{"compound": "amorphous form of InGaZnO₄", "system": "O atom (bonded to 1 In, 1 Ga and 1 Zn; 3.30 Å from the defect) at an O vacancy (charge +2; the missing O was bonded to 2 In and 1 Zn; nearest metals Zn at 2.1 Å, In at 2.2 Å, In at 2.4 Å, Ga at 3.1 Å and Ga at 3.4 Å)", "method": "HSE06 on r²SCAN geometries", "remark": "such values missed their lab check; a learned potential made the glass", "¹⁷O NMR quadrupolar coupling parameter C_Q [MHz]": 6.35}
{"compound": "a-In–Ga–Zn–O with cation ratio In:Ga:Zn = 4:2:3", "system": "O atom (bonded to 2 In and 1 Ga at 1.88 to 2.26 Å), no defects, quench #6", "method": "HSE06 on r²SCAN geometries", "remark": "such values missed their lab check; a learned potential made the glass", "¹⁷O NMR quadrupolar coupling parameter C_Q [MHz]": 3.64}